When Pd6GaTe (space group P4/mmm) is calculated with DFT-r2SCAN, the gallium electric field gradient (Vzz) is -0.37 ×10²¹ V/m², the electric field gradient asymmetry η at the gallium nucleus is 0.00, the magnitude of the Ga quadrupole coupling constant is 1.52 MHz, the highest Ga NQR frequency is 0.759 MHz, the tellurium electric field gradient (Vzz) is 12.7 ×10²¹ V/m² and the electric field gradient asymmetry η at the tellurium nucleus is 0.00. We ran DFT-r2SCAN on Rb2LaF6 (space group P-62m) and found that its rubidium electric field gradient (Vzz) is 5.00 ×10²¹ V/m², its electric field gradient asymmetry η at the rubidium nucleus is 0.00, its magnitude of the Rb quadrupole coupling constant is 16.1 MHz, its highest Rb NQR frequency is 8.06 MHz, its lanthanum electric field gradient (Vzz) is -5.85 ×10²¹ V/m² and its electric field gradient asymmetry η at the lanthanum nucleus is 0.00. When C14H16N2OPd (space group P-1) is calculated with r²SCAN+rVV10, the oxygen electric field gradient (Vzz) is -15.6 ×10²¹ V/m², the electric field gradient asymmetry η at the oxygen nucleus is 0.11, the magnitude of the O quadrupole coupling constant is 9.68 MHz and the highest O NQR frequency is 2.90 MHz. We ran r²SCAN+U on BiMnCr2O8 (space group Cmmm) and found that its bismuth electric field gradient (Vzz) is 27.9 ×10²¹ V/m², its electric field gradient asymmetry η at the bismuth nucleus is 0.51, its magnitude of the Bi quadrupole coupling constant is 284 MHz, its highest Bi NQR frequency is 46.3 MHz, its manganese electric field gradient (Vzz) is 1.11 ×10²¹ V/m² and its electric field gradient asymmetry η at the manganese nucleus is 0.36. When Y2HfGe2 (space group P4/mbm) is calculated with DFT-r2SCAN, the germanium electric field gradient (Vzz) is 8.08 ×10²¹ V/m², the electric field gradient asymmetry η at the germanium nucleus is 0.25, the magnitude of the Ge quadrupole coupling constant is 38.3 MHz and the highest Ge NQR frequency is 6.35 MHz. We ran DFT-r2SCAN on Li2(OH)Cl (space group Pnma) and found that its chlorine electric field gradient (Vzz) is -2.28 ×10²¹ V/m², its electric field gradient asymmetry η at the chlorine nucleus is 0.74, its magnitude of the Cl quadrupole coupling constant is 4.51 MHz and its highest Cl NQR frequency is 2.45 MHz. When CsKNaH3 (space group P21/m) is calculated with DFT-r2SCAN, the cesium electric field gradient (Vzz) is 7.17 ×10²¹ V/m², the electric field gradient asymmetry η at the cesium nucleus is 0.73, the magnitude of the Cs quadrupole coupling constant is 0.595 MHz, the highest Cs NQR frequency is 0.120 MHz, the potassium electric field gradient (Vzz) is 1.00 ×10²¹ V/m² and the electric field gradient asymmetry η at the potassium nucleus is 0.96. We ran DFT-r2SCAN on TiNi15Si4 (space group P4/mmm) and found that its titanium electric field gradient (Vzz) is 1.01 ×10²¹ V/m², its electric field gradient asymmetry η at the titanium nucleus is 0.00, its magnitude of the Ti quadrupole coupling constant is 6.02 MHz and its highest Ti NQR frequency is 1.29 MHz. When NiPtP (space group P21/m) is calculated with DFT-r2SCAN, the nickel electric field gradient (Vzz) is -0.73 ×10²¹ V/m², the electric field gradient asymmetry η at the nickel nucleus is 0.99, the magnitude of the Ni quadrupole coupling constant is 2.85 MHz, the highest Ni NQR frequency is 1.64 MHz, the phosphorus electric field gradient (Vzz) is 1.10 ×10²¹ V/m² and the electric field gradient asymmetry η at the phosphorus nucleus is 0.86. When SrInAlGe2 (space group P3m1) is calculated with DFT-r2SCAN, the strontium electric field gradient (Vzz) is -0.05 ×10²¹ V/m², the electric field gradient asymmetry η at the strontium nucleus is 0.00, the magnitude of the Sr quadrupole coupling constant is 0.337 MHz, the highest Sr NQR frequency is 0.056 MHz, the indium electric field gradient (Vzz) is 2.54 ×10²¹ V/m² and the electric field gradient asymmetry η at the indium nucleus is 0.00. We ran r²SCAN+rVV10 on Ba3FeUSe6 (space group R-3c) and found that its selenium electric field gradient (Vzz) is 5.90 ×10²¹ V/m² and its electric field gradient asymmetry η at the selenium nucleus is 0.49. We ran r²SCAN+U on RbNiRhF6 (space group P312) and found that its rubidium electric field gradient (Vzz) is -7.10 ×10²¹ V/m², its electric field gradient asymmetry η at the rubidium nucleus is 0.00, its magnitude of the Rb quadrupole coupling constant is 22.9 MHz, its highest Rb NQR frequency is 11.5 MHz, its nickel electric field gradient (Vzz) is 0.62 ×10²¹ V/m² and its electric field gradient asymmetry η at the nickel nucleus is 0.00. We ran r²SCAN+U+rVV10 on K4TlMn3Br12 (space group Im-3m) and found that its potassium electric field gradient (Vzz) is 0.24 ×10²¹ V/m², its electric field gradient asymmetry η at the potassium nucleus is 0.00, its magnitude of the K quadrupole coupling constant is 0.355 MHz, its highest K NQR frequency is 0.178 MHz, its thallium electric field gradient (Vzz) is 0.00 ×10²¹ V/m² and its manganese electric field gradient (Vzz) is -2.46 ×10²¹ V/m². We ran DFT-r2SCAN on Li4Y3ScS8 (space group R-3m) and found that its yttrium electric field gradient (Vzz) is 1.49 ×10²¹ V/m², its electric field gradient asymmetry η at the yttrium nucleus is 0.08, its scandium electric field gradient (Vzz) is 0.055 ×10²¹ V/m², its electric field gradient asymmetry η at the scandium nucleus is 0.00, its magnitude of the Sc quadrupole coupling constant is 0.294 MHz and its highest Sc NQR frequency is 0.063 MHz. When Sr3RhIn3Sn2 (space group P-62m) is calculated with DFT-r2SCAN, the indium electric field gradient (Vzz) is -9.06 ×10²¹ V/m², the electric field gradient asymmetry η at the indium nucleus is 0.08, the magnitude of the In quadrupole coupling constant is 169 MHz, the highest In NQR frequency is 28.2 MHz, the tin electric field gradient (Vzz) is -26.6 ×10²¹ V/m² and the electric field gradient asymmetry η at the tin nucleus is 0.00. We ran DFT-r2SCAN on LaAu3Zn4 (space group P4/mmm) and found that its lanthanum electric field gradient (Vzz) is 7.54 ×10²¹ V/m², its electric field gradient asymmetry η at the lanthanum nucleus is 0.00, its magnitude of the La quadrupole coupling constant is 37.5 MHz, its highest La NQR frequency is 8.04 MHz, its zinc electric field gradient (Vzz) is -1.80 ×10²¹ V/m² and its electric field gradient asymmetry η at the zinc nucleus is 1. When Ni2Al (space group C2/m) is calculated with DFT-r2SCAN, the aluminum electric field gradient (Vzz) is 0.69 ×10²¹ V/m², the electric field gradient asymmetry η at the aluminum nucleus is 0.00, the magnitude of the Al quadrupole coupling constant is 2.43 MHz and the highest Al NQR frequency is 0.730 MHz. When MgNiO2 (space group P4/mmm) is calculated with r²SCAN+U, the magnesium electric field gradient (Vzz) is 0.051 ×10²¹ V/m², the electric field gradient asymmetry η at the magnesium nucleus is 0.13, the magnitude of the Mg quadrupole coupling constant is 0.244 MHz, the highest Mg NQR frequency is 0.073 MHz, the nickel electric field gradient (Vzz) is -0.46 ×10²¹ V/m² and the electric field gradient asymmetry η at the nickel nucleus is 0.03. When SrMnSeO6 (space group P312) is calculated with r²SCAN+U, the strontium electric field gradient (Vzz) is -8.20 ×10²¹ V/m², the electric field gradient asymmetry η at the strontium nucleus is 0.00, the magnitude of the Sr quadrupole coupling constant is 60.5 MHz, the highest Sr NQR frequency is 10.1 MHz, the manganese electric field gradient (Vzz) is 1.77 ×10²¹ V/m² and the electric field gradient asymmetry η at the manganese nucleus is 0.00. When C10H10Cl4N6Zn (space group Cmc21) is calculated with r²SCAN+rVV10, the zinc electric field gradient (Vzz) is 3.15 ×10²¹ V/m², the electric field gradient asymmetry η at the zinc nucleus is 0.48, the magnitude of the Zn quadrupole coupling constant is 9.29 MHz and the highest Zn NQR frequency is 2.67 MHz. When Ti5Ru4Cu (space group P4/mmm) is calculated with DFT-r2SCAN, the copper electric field gradient (Vzz) is -0.82 ×10²¹ V/m², the electric field gradient asymmetry η at the copper nucleus is 0.00, the magnitude of the Cu quadrupole coupling constant is 4.35 MHz and the highest Cu NQR frequency is 2.18 MHz. When NiTaO4 (space group P2/c) is calculated with r²SCAN+U, the nickel electric field gradient (Vzz) is -4.52 ×10²¹ V/m², the electric field gradient asymmetry η at the nickel nucleus is 0.01, the magnitude of the Ni quadrupole coupling constant is 17.7 MHz, the highest Ni NQR frequency is 8.85 MHz, the tantalum electric field gradient (Vzz) is 15.2 ×10²¹ V/m² and the electric field gradient asymmetry η at the tantalum nucleus is 0.52. When CoAl2 (space group Fddd) is calculated with DFT-r2SCAN, the cobalt electric field gradient (Vzz) is -5.66 ×10²¹ V/m², the electric field gradient asymmetry η at the cobalt nucleus is 0.34, the magnitude of the Co quadrupole coupling constant is 57.5 MHz and the highest Co NQR frequency is 12.2 MHz. We ran DFT-r2SCAN on YMn2GaC (space group Cmcm) and found that its gallium electric field gradient (Vzz) is -4.68 ×10²¹ V/m², its electric field gradient asymmetry η at the gallium nucleus is 0.70, its magnitude of the Ga quadrupole coupling constant is 19.3 MHz, its highest Ga NQR frequency is 10.4 MHz, its carbon electric field gradient (Vzz) is -2.86 ×10²¹ V/m² and its electric field gradient asymmetry η at the carbon nucleus is 0.49.